wurtzite Al0.75Sc0.25N with P on 4.17% of the anion sites, stress-free, one quasi-random Al36Sc12P2N46 cell, uniform polarization reversal through the layered hexagonal structure by LDA (remark: not checked against measurements) => polarisation switching barrier 144.1 meV per formula unit, reaction energy of polarization switching, E_final − E_initial, without dopant rearrangement 33.6 meV per formula unit, P_s = ΔP/2 along the c axis 112.0 μC/cm2
W (space group Im-3m), ordered alloy formed by replacing 1 out of every 16 W atoms with Ga, neutral W₁₅Ga supercell, space group Pm-3m, uniaxial tension along [100], transverse stresses relaxed by r²SCAN (remark: not checked against measurements; earlier instabilities weren't tested) => ideal tensile strength (first maximum of the true stress) 25.8 GPa, engineering strain corresponding to the ideal tensile strength 15 %, solute-induced relative change in the host's ideal strength in tension -20.3 %
scission of a ring bond in cyclo[C(CH₃)(O)CHCCCH]*, yielding CH₃C(O)CHCCCH*, on Rh(100) by harmonic transition-state theory on r2SCAN+rVV10//rev-vdW-DF2 (remark: the same calculation in rev-vdW-DF2 missed its lab check on barriers) => decadic logarithm of the forward rate coefficient in s⁻¹ at 200 °C 1.9, decadic logarithm of the forward rate coefficient in s⁻¹ at 300 °C 4.0, decadic logarithm of the forward rate coefficient in s⁻¹ at 400 °C 5.5, log10 of the reverse rate coefficient in s⁻¹ at 300 °C -4.6
(100)-oriented Si₀.₅Ge₀.₅ with a 2×1 surface whose dimer atoms each carry one H, etch step (*Ge)2(*SiH)Ge• + C2F6(g) → (*Ge)2(*SiH)GeF + CF3(CF2)(g) (the dangling bond taking F from C2F6), 1.22 nm² supercell by transition-state theory on r2SCAN+rVV10 (remark: this method missed its lab check on barriers; one random arrangement of the alloy; semilocal DFT tends to lower or remove radicals' barriers) => log10 of the rate of passage through the TS in s⁻¹ per free site from the gas-phase reactant at 1 Torr and 25 °C -15.6, log10 of the rate of passage through the TS in s⁻¹ per free site from the gas-phase reactant at 1 Torr and 250 °C -7.8, log10 of the rate of passage through the TS in s⁻¹ per free site from the gas-phase reactant at 1 Torr and 600 °C -3.4, log10 of the rate constant in s⁻¹ for passage from the adsorbed state through the TS at 25 °C -8.0, log10 of the rate constant in s⁻¹ for passage from the adsorbed state through the TS at 250 °C 1.1, log10 of the rate constant in s⁻¹ for passage from the adsorbed state through the TS at 600 °C 6.0